Si-I, complex of H at an interstitial site and a Se substitutional, charge 0, spin 1/2, about C3v symmetry, nucleus: Si with 4 Si at 2.35 to 2.36 Å, 3.86 Å from the atom with the most spin, mean of 3 alike / DD-PBE0 on HSE06 geometries (remark: the cell is far too small for this state) / local spin population from Voronoi analysis 0.009 electrons
4H-SiC, complex of antisite Si on the C sublattice and antisite Si on the C sublattice, 4H polytype, charge +1, spin 1/2, on the hexagonal site of C and the hexagonal site of C, about Cs symmetry, nucleus: Si with 2 C at 1.81 Å and 2 Si at 2.17 Å, 2.17 Å from the atom with the most spin / PBEsol on HSE06 geometries / local spin population from Voronoi analysis 0.118 electrons
monoclinic HfO2 [P2_1/c], complex of Sc replacing Hf and F replacing O, charge +1, spin 1/2, on the O site with 3 Hf at a mean 2.08 Å, about C1 symmetry, nucleus: Hf with 7 O at 2.04 to 2.23 Å, 2.23 Å from the atom with the most spin / HSE / local spin population from Voronoi analysis -0.013 electrons / p-orbital spin population in the atom's PAW sphere -0.001 electrons / atomic d spin population ρ_d (PAW sphere) -0.012 electrons
ZrSiO4 [I4_1/amd], La replacing Zr, charge 0, spin 1/2, about C1 symmetry, nucleus: Si with 4 O at 1.61 to 1.66 Å, 2.86 Å from the atom with the most spin / PBEsol on HSE06 geometries (remark: the defect's images may have set the spin's place) / local spin population from Voronoi analysis -0.002 electrons
zinc blende GaAs, complex of a missing Ga atom and S replacing As, charge 0, spin 1, about Cs symmetry, nucleus: Ga with 4 As at 2.46 to 2.48 Å, 4.5 Å from the atom with the most spin, mean of 2 alike / PBEsol on HSE06 geometries (remark: the ground state is unsure) / local spin population from Voronoi analysis 0.028 electrons
ordered Hf0.5Zr0.5O2 [Pc], Ag replacing Hf, polar orthorhombic phase, Hf and Zr in alternate (001) planes, charge -2, spin 1/2, about C1 symmetry, nucleus: Zr with 7 O at 2.05 to 2.24 Å, 3.44 Å from the atom with the most spin / r2SCAN on HSE06 geometries / local spin population from Voronoi analysis -0.002 electrons
β-Si3N4, complex of Ge replacing Si and C replacing Si, charge +1, spin 1/2, about C1 symmetry, nucleus: Si with 4 N at 1.73 Å, 1.73 Å from the atom with the most spin / DD-PBE0 on HSE06 geometries / local spin population from Voronoi analysis 0.008 electrons
wurtzite AlN, complex of Zr replacing Al and Y replacing Al, charge -1, spin 1, about Cs symmetry, nucleus: Y with 5 N at 2.18 to 2.87 Å, part of the defect, 2.89 Å from the atom with the most spin / PBEsol on HSE06 geometries (remark: sensitive to the k-mesh) / local spin population from Voronoi analysis 0.332 electrons
wurtzite GaN [P6_3mc], complex of Sn replacing Ga and Mn replacing Ga, charge 0, spin 5/2, about C1 symmetry, nucleus: Sn with 4 N at 2.00 to 2.05 Å, part of the defect, 3.24 Å from the atom with the most spin / PBEsol on HSE06 geometries / local spin population from Voronoi analysis 0.018 electrons
monoclinic ZrO2, complex of H at an interstitial site and Nb replacing Zr, charge -1, spin 1/2, about C1 symmetry, nucleus: Nb with 1 H at 1.77 Å and 7 O at 2.08 to 2.34 Å, part of the defect and with the most spin / DD-PBE0 on HSE06 geometries / local spin population from Voronoi analysis 0.776 electrons
zinc-blende GaP [F-43m], Cr on Ga's site, charge -2, spin 5/2, about Td symmetry, nucleus: Ga with 4 P at 2.35 to 2.36 Å, 7.72 Å from the atom with the most spin, mean of 12 alike / r2SCAN on HSE06 geometries / local spin population from Voronoi analysis 0.004 electrons
hexagonal La2O3 [P-3m1], Ge on La's site next to interstitial O, charge 0, spin 1/2, about C1 symmetry, nucleus: La with 7 O at 2.36 to 2.72 Å, 2.49 Å from the atom with the most spin / DD-PBE0 on HSE06 geometries (remark: this charge is never the stable one) / local spin population from Voronoi analysis 0.017 electrons